Simulation summary

Crystal, Symmetry, System, Functional, Remark, Result
"α-quartz SiO2(10-10) with 7.6 vicinal silanols per nm², after replacing 0.8 OH per nm² by F", -, A = 1.31 nm² per surface cell, r²SCAN+rVV10, -, "q_Si from Bader analysis before modification, averaged over surface Si that will bond to 1 added F 3.36 e; post-modification mean Bader charge of surface Si bound to 1 added F 3.37 e; mean Si–O back-bond length before modification, for back bonds that stay intact, surface Si bonded to 1 of the added F 1.612 angstrom; average backbond length to O after the modification for surface Si bound to 1 of the added F (intact backbonds only) 1.602 angstrom"
amorphous In2O3, -, "In atom (bonded to 5 O at 2.05 to 2.28 Å) (the lower in coupling of 2 such), defect-free, quenched sample 5", LAK on r²SCAN geometries, "such values missed their lab check, which had only other elements; a learned potential made the glass", ¹¹⁵In nuclear quadrupole coupling constant (C_Q) -148 MHz
clean a-InGaZnO4, -, "band of the rock of CH3 bonded to Ga (2 modes per cell) at the reacting site after the step AlMe2* → AlMe* + Me* (earlier: AlMe3 monomer dissociates at its bond to Me), A_cell = 1.2 nm²", rev-vdW-DF2, "such values missed their lab check in r2SCAN+rVV10; one small patch, and a learned potential made the glass; the product may have lower forms", intensity-weighted average harmonic wavenumber 750 cm⁻¹
wurtzite AlN, P63mc, "Li on Al's site, charge 0, spin 1, about Cs symmetry, nucleus: Al with 4 N at 1.87 to 1.89 Å, 1.89 Å from the atom with the most spin", hybrid DFT (HSE06), -, ²⁷Al quadrupolar coupling constant 3.96 MHz; η 0.21; Voronoi spin population of the atom -0.001 electrons; s-projected spin magnetization within the atom's PAW sphere -0.003 electrons; Np↑ − Np↓ in the atom's PAW sphere -0.005 electrons; d-orbital spin population in the atom's PAW sphere 0.004 electrons
Si(110) surface capped with one H per outermost atom and then modified by adding HF at an areal density of 1.6 nm⁻², -, "recoil ejection of SiHF2 from the surface, single 4.869 eV recoil event, entire SiHF2 fragment knocked perpendicularly away from the surface, initially held by 1 Si–Si bond with its Si atom 0.91 Å lower than the highest atom, lateral cell area 1.25 nm², 0 K", r²SCAN molecular dynamics, -, normal kinetic energy of SiHF2 at 14.8 fs 4.17 eV; normal kinetic energy of SiHF2 at 29.8 fs 3.15 eV; normal kinetic energy of SiHF2 at 47.8 fs 2.15 eV; normal kinetic energy of SiHF2 at 70.3 fs 1.25 eV; normal kinetic energy of SiHF2 at 103.3 fs 0.45 eV
GaAs, F-43m, "Ga on As's site at the Ga core of the perfect 60° dislocation, Burgers vector 1/2⟨110⟩, line along ⟨110⟩, glide plane (111), core structure: glide set, with a 5/7 ring and a single period, one defect per 16.0 Å of line", HSE06 on r²SCAN geometries, "the same calculation in r2SCAN missed its lab check in Si; includes the potential of a charged line, which depends on the cell", "binding energy to the dislocation (positive = attractive) for a mid-gap Fermi level, charge state -2 at the core and -1 in the bulk 1.19 eV; Eb to the dislocation (q = -2, Eb > 0 attractive) 1.24 eV"
amorphous oxide with a metal composition of In:Ga:Zn = 1:3:6, -, "O atom (bonded to 2 Ga and 1 Zn; 3.27 Å from the defect) at interstitial H (charge +1; as a hydroxyl; nearest metals Zn at 2.4 Å, Zn at 2.4 Å, Zn at 2.6 Å, Ga at 2.8 Å and Zn at 2.8 Å)", DFT (r2SCAN), such values missed their lab check; a learned potential made the glass; includes a lasting rearrangement of the glass, ¹⁷O C_Q 4.80 MHz; quadrupole asymmetry parameter η 0.63
Ga/Ru(0001) (single adatom), -, -, RPBE, the same calculation in r2SCAN+rVV10 missed its lab check on metal adatoms, "adatom adsorption energy E_ads (gas-phase atom as zero, negative if bound) -3.100 eV"
a-In-Ga-O (cation ratio In:Ga = 1:5), -, "O atom (bonded to 3 Ga; 2.87 Å from the defect) at an O vacancy (charge 0; the missing O was bonded to 3 Ga; nearest metals Ga at 1.4 Å, Ga at 1.8 Å, Ga at 2.2 Å, Ga at 3.4 Å and Ga at 3.4 Å)", LAK on r²SCAN geometries, such values missed their lab check; a learned potential made the glass, ¹⁷O C_Q 5.63 MHz
reaction Mo((CH3)3CN)2Cl2* → Mo((CH3)3CN)Cl2* + (CH3)3CN* on Mo(110) precovered with 5.7 CH3 per nm², -, lateral cell area: 1.75 nm², harmonic transition-state theory on r²SCAN+rVV10//rev-vdW-DF2, "the same calculation in rev-vdW-DF2 missed its lab check on clean surfaces' barriers; the barrier may be too high, as the path starts above the reactants' lowest state; may be too fast, as any rise to the separated fragments isn't counted", decadic logarithm of the reactive sticking coefficient at 300 °C in the absence of blocking by the layer 0.0
gaseous SbEt2, -, name: diethylantimony, binary-encounter-Bethe (BEB) theory on G0W0 levels//ωB97X-D3(BJ), not checked against measurements, total electron-impact ionization cross section Q_ion(50 eV) 17.3 Å²; total electron-impact ionization cross section Q_ion(70 eV) 17.6 Å²; total electron-impact ionization cross section Q_ion(100 eV) 16.6 Å²; total electron-impact ionization cross section Q_ion(200 eV) 12.6 Å²; total electron-impact ionization cross section Q_ion(500 eV) 7.14 Å²; total electron-impact ionization cross section Q_ion(1000 eV) 4.26 Å²
adsorbate-free Co(0001), -, "surface Co atom (bonded to 9 Co, and to Si of the adsorbate; level with the adsorbate-free surface's top heavy atom; one of 3 alike) beside the adsorbed product of the step SiHMe3 → SiMe3* + H*, θ = 1.19 nm⁻²", RPBE ΔSCF on r²SCAN+rVV10 geometries, "its lab check passed, but had no case like this; the product may have lower forms; about the mean of a spin-split line", Co 2p3/2 BE shift from the substrate signal -0.12 eV
a-Ga-Zn-O (cation ratio Ga:Zn = 1:2), -, "O atom (bonded to 1 Ga and 2 Zn; to 1 Ga and 3 Zn without the defect; 3.58 Å from the defect) at an O vacancy holding one H (charge -1; as H on metal; the missing O was bonded to 3 Ga; nearest metals Ga at 1.5 Å, Ga at 1.9 Å, Ga at 2.0 Å, Zn at 2.5 Å and Zn at 3.4 Å)", HSE06 on r²SCAN geometries, "such values missed their lab check; a learned potential made the glass; it may ionize in a larger cell; metals trap two of the electrons, and in HSE06 such forms are almost never as stable as charge +1", ¹⁷O C_Q 4.09 MHz
wurtzite GaN, -, "P atom occupying a N lattice site complexed with a Mn atom occupying a Ga lattice site (PN–MnGa), charge +2, spin 1, about C3v symmetry, nucleus: Mn with 3 N at 1.80 Å and 1 P at 2.16 Å, part of the defect and with the most spin", DD-PBE0 on HSE06 geometries, not checked against measurements, CQ(⁵⁵Mn) 5.29 MHz
the aqueous cleavage of the Si-Sb bond of Si(OH)3-SbH2 (a cluster model of antimony-doped silicon) by F⁻, -, "3 further explicit waters, etchant at 1 mol/L, associative path", DLPNO-CCSD(T)/CBS//B3LYP-D4 plus ωB97M-V/SMD solvation, "this method missed its lab check; no saddle was found, so a constrained structure stands in for it", ΔG(isolated reactants → transition state 2) for cleavage of the Si–Sb bond at 25 °C 13.9 kJ/mol
hydroxylated α-Al2O3(0001) slab bearing 15.3 bridging OH per square nanometer of surface, -, "band of the bend of OH bonded to two Al and Zn (the 3rd highest in wavenumber of 3 such; 2 modes per cell) at the reacting site after the step O-SiMe3* + ZnEt2 → O-ZnEt* + SiMe3Et (earlier: SiMe3(NMe2) binds at O-H and loses NMe2 as HNMe2), A_cell = 1.4 nm²", r²SCAN+rVV10, such values missed their lab check in r2SCAN+rVV10; the product may have lower forms, intensity-weighted average harmonic wavenumber 882 cm⁻¹; harmonic band position after H → D exchange 690 cm⁻¹
"6-layer WSe2 stacked as AbA BcB CaC AbA BcB AbA (anion sites upper case, cation sites lower case)", -, "stacking notation starts at the bottom, capitals mark anions", r²SCAN+rVV10, not checked against measurements, zone-center VBM energy with the top-side vacuum level set to zero -5.056 eV; layer-projected weight of the valence band maximum (VBM) on layer 1 from the bottom 0.00 %; layer-projected weight of the valence band maximum (VBM) on layer 2 from the bottom 2 %; layer-projected weight of the valence band maximum (VBM) on layer 3 from the bottom 12 %; layer-projected weight of the valence band maximum (VBM) on layer 4 from the bottom 35 %; layer-projected weight of the valence band maximum (VBM) on layer 5 from the bottom 40 %
amorphous oxide with a metal composition of In:Ga:Zn = 1:3:2, -, "Zn atom (bonded to 4 O; 2.63 Å from the defect) at interstitial H (charge +1; as a hydroxyl; nearest metals Zn at 2.2 Å, Zn at 2.4 Å, In at 2.6 Å, Zn at 2.6 Å and Ga at 2.9 Å)", DFT (r2SCAN), such values missed their lab check; a learned potential made the glass, C_Q(⁶⁷Zn) 35.5 MHz; quadrupole asymmetry parameter η 0.07
initially clean Al(111) with 3.6 O atoms added per nm², -, "recoil ejection of AlO from the surface, whole-group outward normal kick of AlO (shared ligands counted), surface bonds 6 Al-Al + 1 Al-O + 2 O-Al, Al depth 0.61 Å below the highest atom, 0.83 nm² cell at 0 K", RPBE on r²SCAN geometries, the same calculation in r2SCAN missed its lab check on differences between elements' cohesive energies, ΔE for removal of neutral AlO to infinity (all atoms frozen) 6.44 eV
"bare θ-TaN(0001), ending in Ta", -, "C atom (in CH2O; bonded to H and O, and to 3 Ta of the surface) of reacted HCOOH (split into CH2O (on Ta) and O (on Ta)), θ = 1.12 nm⁻²", r²SCAN ΔSCF on r²SCAN+rVV10 geometries, "not checked against measurements; the surface is metastable, as it has a lower form; other products may be lower", "vacuum-referenced C 1s BE shift (WF of the adsorbate-free surface added) from C coordinated to H and 2 O in HCOOH vapor -6.19 eV; initial-state part of the C 1s shift (relative to C bonded to H and 2 O in gaseous HCOOH, after adding the adsorbate-free surface's work function) -1.24 eV; final-state (screening) part of the C 1s shift (relative to C bonded to H and 2 O in gaseous HCOOH, after adding the adsorbate-free surface's work function) -4.95 eV"
cubic InP, F-43m, "recoil event initiated on the phosphorus sublattice, primary knock-on atom with 4 bonds to In, given 15.7 eV of kinetic energy along [0.17 -1 0.01], 48° from head-on with a bonded neighbor, aimed 1.7 Å wide of the In atom 4.6 Å ahead, one 144-atom simulation at 0 K", r²SCAN molecular dynamics, -, potential energy relative to the perfect crystal at 38.35 fs 8.38 eV; potential energy relative to the perfect crystal at 59 fs 8.84 eV; potential energy relative to the perfect crystal at 86.68 fs 9.81 eV; potential energy relative to the perfect crystal at 129.85 fs 11.92 eV; potential energy relative to the perfect crystal at 193.33 fs 12.16 eV; potential energy relative to the perfect crystal at 291.57 fs 10.00 eV
bare Pd(111), -, "ordered monolayer of the thiol C4H10S (R-SH → RS* + ½ H2, R = butyl)", BEEF-vdW on rev-vdW-DF2 geometries, this kind of calculation missed its lab check; r2SCAN+rVV10's magnetism here may be an artefact, "surface density that minimises the energy per adsorbed molecule (3.81, 4.36 and 5.09 compared) 3.81 molecules/nm²"
an intermediate of the gas-phase protolysis Ta(OH)3I2 + H2O → Ta(OH)4I + HI, -, "singlet, whose only reacting bonds are the old H-O and the new Ta-O", ωB97M-V//ωB97X-D3(BJ), not checked against measurements, enthalpy relative to the separated reactants at 298 K -27.4 kJ/mol
A-La2O3, -, "H interstitial defect complexed with a Zr atom occupying a La lattice site (H(i)–Zr(La)), charge +2, on the O site with 4 La at 2.37 to 2.45 Å, atom: O with 1 H at 0.99 Å, 5 La at 2.54 to 2.96 Å and 2 O at 2.64 to 2.88 Å, 1.0 Å from the defect", DFT (r2SCAN), -, net Bader charge on O in the ground state -1.43 e; shift in the QTAIM atomic charge of O from its value in the defect-free crystal 0.01 e
the reaction Ir(CH2CHCH2)(CO)3* → Ir(CH2CHCH)(CO)3* + H* on Ir(211) precovered with 5.5 H per nm², -, 1.82 nm² cell, harmonic transition-state theory on optB88-vdW//rev-vdW-DF2, "the same calculation in rev-vdW-DF2 missed its lab check on clean surfaces' barriers; an adsorbed state may be short-lived; it may split as it lands; may be too fast, as any rise to the separated fragments isn't counted", log10(kf/s⁻¹) at 200 °C 5.4; log10(kf/s⁻¹) at 300 °C 6.8; log10(kf/s⁻¹) at 400 °C 7.7
amorphous Ga2O3, -, "O atom (bonded to 3 Ga; 2.92 Å from the defect) at an O vacancy (charge 0; the missing O was bonded to 3 Ga; nearest metals Ga at 1.7 Å, Ga at 1.7 Å, Ga at 2.1 Å, Ga at 3.1 Å and Ga at 3.2 Å)", HSE06 on r²SCAN geometries, "such values missed their lab check; a learned potential made the glass; the sign means little, as η is near 1", ¹⁷O C_Q -5.26 MHz
ferroelectric o-phase (Pca21) HfO2 (111) layer between two grounded Ru (0001) contacts, -, "6 cation planes thick, hcp Ru strained to fit the film, abrupt single-domain model, polarization counted from cubic fluorite, with 1/2 N added for each outermost cation at its top interface, polarized toward the top interface", PBEsol on r²SCAN+rVV10 geometries, not checked against measurements, internal electric field along the film normal (positive along the polarization) 2.2 MV/cm
HfZrO4, Pc, "missing O atom complexed with a Sc atom occupying a Hf lattice site (VO–ScHf), O site, CN = 2 Hf + 2 Zr, ⟨d⟩ = 2.19 Å, M = 1 μB (q = -2) and 0 μB (q = -3), metastable geometry for q = -3", HSE06 + one-dimensional multiphonon theory, "the pair isn't bound at some charges; such values missed their lab check badly, and real capture can be far faster", "direct MPE electron capture cross section at 300 K (initial charge -2) 3.7e-20 cm²; direct MPE electron capture cross section at 150 K (initial charge -2) 4.6e-22 cm²; direct MPE electron capture cross section at 450 K (initial charge -2) 3.2e-19 cm²; electron capture coefficient Cn at 300 K by direct multiphonon capture, initial charge state -2 3.2e-13 cm³/s; Ea of the electron capture cross section around 300 K, defect initially in charge state -2 0.15 eV"
amorphous SiBCN with 8% H (modelled as Si28B24N54C8H10), -, "reaction B-N + CH3OH → B-OCH3 + H-N of one molecule with one B-N bond, at one 1.46 Å bond picked for a low transition state, with the attacked B bonded to 2 N and 1 C, and the leaving N to 1 B and 2 Si at angles of 109° and 114° to the bond, before the molecule comes", r²SCAN+rVV10, the glass is a bond-switching model, Bader charge on the attacked B atom 2.12 e; net Bader charge on the departing N -2.32 e
a-Hf0.5Zr0.5O2/a-SiO2 stack, -, O atom (bonded to 3 Zr at 2.02 to 2.09 Å; 2.3 Å from the defect's centre; 5.2 Å into the amorphous Hf0.5Zr0.5O2 from the interface) at an O vacancy (charge 0; 5.6 Å into the amorphous Hf0.5Zr0.5O2 from the interface) in a stack, r²SCAN ΔSCF on HSE06 geometries, atoms' shifts narrowly missed their lab check; one small model of the interface; includes a wider rearrangement of the stack, EB − ⟨EB⟩ for O 1s (average taken inside the amorphous Hf0.5Zr0.5O2 without the defect) -0.04 eV
reaction Zr(CH3)2Cp2(g) + 37/6 SiH2Cl2(g) → ZrSi2(s) + CpH(g) + 25/6 SiCl2(g) + 7/2 C2H4(g) + 13/6 H2(g) + 4 HCl(g), -, -, RPBE//rev-vdW-DF2, "this method missed its lab check, putting depositions too far uphill", electronic reaction energy ΔEr 8.93 eV; reaction free energy at 200 °C with each gas at 1 bar 3.50 eV; reaction free energy at 300 °C with each gas at 1 bar 2.41 eV; reaction free energy at 400 °C with each gas at 1 bar 1.34 eV
the reaction SiHI2* → SiI2* + H* on Si-terminated Mo3Si(110) precovered with 5.9 O per nm², -, 1.35 nm² cell, harmonic transition-state theory on rev-vdW-DF2, "this method missed its lab check on clean surfaces' barriers; the layer rearranges into a higher form than its reference, and a lower one may exist", log10(kf/s⁻¹) at 200 °C 2.7; log10(kf/s⁻¹) at 300 °C 4.5; log10(kf/s⁻¹) at 400 °C 5.8